amorphous InGaZnO4, O atom (bonded to 2 Ga and 1 Zn; 3.04 Å from the defect) at interstitial H (charge -1; as H on metal; nearest metals Zn at 1.8 Å, In at 2.0 Å, Ga at 2.8 Å, Ga at 3.1 Å and In at 3.2 Å)
functional: r²SCAN
remark: such values missed their lab check; a learned potential made the glass; usually not the lowest form at this charge
¹⁷O C_Q: 5.80 MHz
EFG asymmetry parameter η: 0.89

HfO2:Bi (12.5 cat%) in the monoclinic P21/c phase with compensating V_O on 3.12% of sites, stress-free, one quasi-random Hf28Bi4O62 cell
functional: r2SCAN+rVV10
ECN(Bi): 5.2
average length of bonds to Bi: 2.254 Å
ECN(Hf): 6.4
average length of bonds to Hf: 2.118 Å
ECN(O): 3.3
average length of bonds to O: 2.129 Å

MnP-type NiSi (101) twin boundary with S in place of Si, 0.99 solute atoms per nm²
functional: r2SCAN + Landauer transport
remark: this method missed its lab check on pure metals' clean boundaries; a lower structure may exist; may not be converged
solute-induced increase in specific grain boundary resistance: -0.080 fΩ m²
RA: 1.60 fΩ m²
average electron reflection coefficient: 49.9 %
Landauer–Büttiker conductance per unit area: 0.3126 ×10¹⁵ S/m²

single Zr atom on freestanding 1T-SnS2 monolayer with one S vacancy in the top S layer
functional: rev-vdW-DF2 on r2SCAN+rVV10 geometries
remark: not checked against measurements; may not be converged; a trap on the path costs more to leave; from below, a trap on the path costs more to leave; the highest hop lies on one face, not in the crossing
top-to-bottom penetration barrier (E_b) from the as-landed adsorbed state: 0.48 eV
crossing barrier from the lower face to the upper face, with the landed adatom as initial state: 1.32 eV